First-principles data

The In_Ge-S_Ge complex in Ge-I (at the measured lattice, charge 0, spin 1/2, about C3v symmetry, nucleus: Ge with 4 Ge at 2.45 to 2.46 Å, 9.8 Å from the atom with the most spin, mean of 3 alike) was studied in DD-PBE0 on HSE06 geometries (remark: the cell is far too small for this state; sensitive to the k-mesh; rough, as it's sensitive to the k-mesh; the isotropic part lacks core polarization), where its isotropic ⁷³Ge hyperfine coupling a equals -7.95 MHz and its axial ⁷³Ge hyperfine coupling b (A∥ = a + 2b) equals -0.11 MHz.
A Pd_Si center in zinc-blende Si0.5Ge0.5 (an ordered alloy, charge +1, spin 1/2, about C3v symmetry, nucleus: Ge with 3 Si at 2.39 Å and 1 Pd at 2.43 Å, with the most spin) was studied in PBEsol on HSE06 geometries (remark: sensitive to the k-mesh; the isotropic part lacks core polarization), where its isotropic ⁷³Ge hyperfine coupling a equals -31.8 MHz and its axial ⁷³Ge hyperfine coupling b (A∥ = a + 2b) equals -10.6 MHz.
Within HSE, a Mg_Ge center in alpha-quartz GeO2 (P3_121, No. 152) (charge +2, spin 2, about C1 symmetry, nucleus: Ge with 4 O at 1.74 to 1.80 Å, 1.8 Å from the atom with the most spin) (remark: a lower, rearranged state exists; the ground state is unsure; the isotropic part lacks core polarization) is found to have an isotropic ⁷³Ge hyperfine coupling a of 6.12 MHz and an axial ⁷³Ge hyperfine coupling b (A∥ = a + 2b) of 0.05 MHz.
C on O's site next to Ge on Zr's site in monoclinic ZrO2 (P21/c) (charge +1, spin 1/2, on the O site with 4 Zr at a mean 2.21 Å, about C1 symmetry, nucleus: Ge with 3 O at 1.78 to 1.81 Å and 1 C at 1.90 Å, part of the defect, 1.9 Å from the atom with the most spin) was studied in PBEsol on HSE06 geometries (remark: this charge is never the stable one; the isotropic part lacks core polarization), where its isotropic ⁷³Ge hyperfine coupling a equals 25.2 MHz and its axial ⁷³Ge hyperfine coupling b (A∥ = a + 2b) equals -1.37 MHz.